amorphous indium gallium oxide (1:5 In:Ga) with one O replaced by Cl, mean over sites by HSE06 (relaxed in HSE06) (remark: a learned potential made the glass; not checked against measurements; the sites that gave a value needn't be typical) -> energy change on filling the oxygen vacancy from ½Cl$_2$ (charge +2 before and +1 after, Fermi level at the conduction band edge, negative if favourable) -2.20 eV
amorphous gallium zinc oxide (1:5 Ga:Zn) with one O replaced by F, at an O site originally bonded to Ga at 1.80 Å, Ga at 1.82 Å, Zn at 1.96 Å by HSE06 (relaxed in HSE06) (remark: a learned potential made the glass; not checked against measurements; one site in one model; includes a lasting rearrangement of the glass) -> energy change on filling the oxygen vacancy from ½F$_2$ (charge 0 before and +1 after, Fermi level at the conduction band edge, negative if favourable) -4.38 eV, energy change on filling the oxygen vacancy from ½F$_2$ (charge +2 before and +1 after, Fermi level at the conduction band edge, negative if favourable) -6.04 eV
amorphous indium gallium oxide (1:2 In:Ga) with one O replaced by F, mean over 3 sites with 2 In + 1 Ga around the replaced O by HSE (remark: a learned potential made the glass; not checked against measurements) -> energy change on filling the oxygen vacancy from ½F$_2$ (charge +2 before and +1 after, Fermi level at the conduction band edge, negative if favourable) -5.21 eV
chlorine-on-oxygen substitutional defect in amorphous indium-gallium-zinc oxide (In:Ga:Zn molar ratio of 3:2:1), at an O site originally bonded to Ga at 1.88 Å, Ga at 1.89 Å, In at 2.25 Å, In at 2.29 Å by HSE (remark: a learned potential made the glass; not checked against measurements; one site in one model; includes a lasting rearrangement of the glass) -> energy change on filling the oxygen vacancy from ½Cl$_2$ (charge 0 before and +1 after, Fermi level at the conduction band edge, negative if favourable) -1.64 eV, energy change on filling the oxygen vacancy from ½Cl$_2$ (charge +2 before and +1 after, Fermi level at the conduction band edge, negative if favourable) -2.05 eV